The reaction benzotriazole → C6H4N3* + H* (by N-H scission) on bare Ru(0001) surface (1.01 nm² cell) was studied in optB88-vdW//r2SCAN+rVV10 (remark: r2SCAN+rVV10 missed its lab check on barriers), where its activation barrier (from the adsorbed state) equals 0.75 eV and its transition-state energy (relative to the separated reactants) equals -1.71 eV.
Ge–Ge oxidation by H2SO5(aq) in the GeH2(GeH3)-GeH3 cluster model of Ge (3 further explicit waters, etchant at 1 mol/L, its parts already together, one-step oxidation) was studied in ωB97M-V/C-PCM//B3LYP-D4 (remark: this method missed its lab check; probably too high, as this functional overestimates saddles with a long O-O bond), where its Gibbs energy of the transition state relative to the separated reactants (2 Ge-O bonds form, Ge-Ge breaks and O-O breaks, 25 °C) equals 163.7 kJ/mol.
The reaction O-H* + Ru(EtCp)2 → O-Ru(EtCp)* + EtCpH (Ru(EtCp)2 = bis(ethylcyclopentadienyl)ruthenium) at a full inhibitor layer of butanoic acid (bound by nPrCOOH + OH* → C4H7O2* + H2O; 3.4 per nm²) on amorphous SiO2 with 4.1 OH/nm² (1.45 nm² cell) was studied in ωB97M-V//r2SCAN+rVV10 (remark: not checked against measurements; one patch of a glass that a learned potential made; the slab has a lower form), where its reaction energy (from the separated reactants to the adsorbed products) equals 1.78 eV and its reaction energy (from the separated reactants to the separated products) equals 2.07 eV.
Within HSE06 (partly with r2SCAN force constants) + T-matrix and Boltzmann transport, the Mg_i defect in ZnInGaO4 (R3m) (ordered model, charge +2, no free-carrier scattering, averaged over directions) (remark: the same calculation in r2SCAN missed its lab check on dopants that give free carriers; the defect's scattering is probably a little low; the real, disordered material conducts heat much less well) is found to have a lattice thermal conductivity at 300 K (1e17 defects/cm³) of 25.4 W/(m K), a lattice thermal conductivity at 300 K (1e18 defects/cm³) of 25.3 W/(m K), a lattice thermal conductivity at 300 K (1e19 defects/cm³) of 24.4 W/(m K), a lattice thermal conductivity at 300 K (1e20 defects/cm³) of 20.0 W/(m K) and a lattice thermal conductivity at 300 K (1e21 defects/cm³) of 11.9 W/(m K).
Within r2SCAN with HSE06 band edges, the Cu_i defect in B4C (Cm) (in the growth that favours it most, with chemical potentials relative to the elements of 0 eV for Cu) (remark: a lower state may be missing; an unsure finite-size correction; not checked against measurements) is found to have a formation energy with Fermi level at valence band top (charge +3) of 2.49 eV.
Within PBEsol ΔSCF on r2SCAN+rVV10 geometries, an S atom (in C6H5S; bonded to C, and to Zr of the surface; accepting an H bond from O) of reacted PhSH (split into C6H5S (on Zr) and H (on O)) on hydroxylated m-ZrO2(-111) slab with 4.5 bridge-bonded OH per nm² of surface (coverage 0.75 per nm²) (remark: not checked against measurements; other products may be lower) is found to have a core-level S 2p3/2 binding-energy shift (relative to S bonded to H and C in gaseous PhSH) of -3.21 eV.
Within ωB97M-V//r2SCAN+rVV10, the etch step *Hf + *OH + HF(g) + HF(g) → *Hf-F + HF(g) + H2O(g) (HF turning OH into H2O, with a second HF as the proton's relay) on hydroxylated monoclinic HfO2(-111) with 2.3 terminal OH, 2.3 bridging OH and 2.3 H2O per nm² (1.31 nm² cell) (remark: not checked against measurements; a better way to the gas may need less; the product is barely a minimum) is found to have a desorption energy of both gaseous products of 2.05 eV.
gaseous S(O)H2⁻ (doublet, in loosely held pieces, anion of: dihydridooxosulfur) was studied in ωB97X-D3(BJ), where its lowest Hirshfeld spin population on one H atom equals 0.00 and its highest Hirshfeld spin population on one H atom equals 0.03.
the gas-phase dissociative ionization e⁻ + NbCl5(CO) → NbCl4(CO) + Cl⁺ + 2 e⁻ was studied in r2SCAN-D4//ωB97X-D3(BJ) (remark: not checked against measurements), where its thermochemical threshold energy at 0 K equals 16.04 eV.
Within DFT (r2SCAN), the Hf_Mg defect in rutile MgF2 (P4_2/mnm) is found to have a Bader charge of the Hf atom (defect charge +2) of 2.94 e, a Bader charge of the Hf atom (defect charge +1) of 2.35 e, a Bader charge of the Hf atom (defect charge 0) of 1.78 e and a Bader charge of the Hf atom (defect charge -1) of 1.05 e.
Within PBEsol (partly with r2SCAN force constants) + T-matrix, the N_As defect in AlAs (neutral) (remark: not checked against measurements) is found to have a resonant phonon-scattering frequency of 4.2 THz.
Within LAK on r2SCAN geometries, an O atom (bonded to 3 In and 1 Zn; 3.83 Å from the defect) at an O vacancy (charge +2; the missing O was bonded to 2 In and 1 Ga; nearest metals In at 2.3 Å, In at 2.4 Å, Ga at 2.6 Å, Zn at 3.4 Å and Ga at 3.5 Å) in non-crystalline In–Ga–Zn oxide with [In]:[Ga]:[Zn] = 3:1:2 (remark: such values missed their lab check; a learned potential made the glass) is found to have a quadrupole coupling C_Q of ¹⁷O of 1.21 MHz.
The As_Si defect in Si (in its lowest form at each charge) was studied in DFT (r2SCAN), where its relaxation volume (charge +1, Fermi level at the valence band top) equals 2.5 Å³, its relaxation volume (charge +1, Fermi level at the conduction band bottom) equals -0.4 Å³, its slope of the formation energy with tensile biaxial strain in the (001) plane (charge +1, Fermi level at the valence band top) equals -19 meV/% and its slope of the formation energy with tensile strain under uniaxial stress along [110] (charge +1, Fermi level at the valence band top) equals -9 meV/%.
the surface step AlI2* + NiCl2* → AlClI2* + NiCl* on the Al/Ni-terminated (110) face of NiAl was studied in optB88-vdW//rev-vdW-DF2 (remark: the same calculation in rev-vdW-DF2 missed its lab check; further bonds break past the saddle), where its activation barrier from the separately adsorbed reactants equals 0.27 eV.
Within RPBE//rev-vdW-DF2, C2H6(ads) → 2 CH3(ads) on NbSi2(10-12) with Si termination is found to have an energy of the transition state relative to the gas-phase reactant of 2.59 eV.
Al(CH3)Cl/CoAl(110) with mixed Al/Co termination was studied in rev-vdW-DF2 (remark: this method missed its lab check), where its formation energy (against Al(s), CH4(g), HCl(g) and H2(g)) equals -2.17 eV.